Calculated properties

Task: estimate the rVV10 result for Ga4P3As (P3m1).
Answer: theoretical band gap 0.9 eV
As measured, GaP0.75As0.25 (alloy, F-43m) has a band gap of 2.12 eV (300 K, indirect, single-crystal epitaxial film, optical measurement).

Q: What does HSE12s give for GeSi3C3Sn (Cm) (biaxial ε_∥ = +1%, (010) plane)?
A: The theoretical band gap is 0.6 eV.

Task: estimate the PBEsol result for InB3P3As (P3m1).
Answer: lowest optical phonon at the zone centre (negative if imaginary) 32.30 cm⁻¹

Q: What does HSE06 give for PdRuZr4 (P4/mmm) (remark: doubtful: it includes the strain energy of another functional's geometry)?
A: The formation energy is -0.5 eV per atom.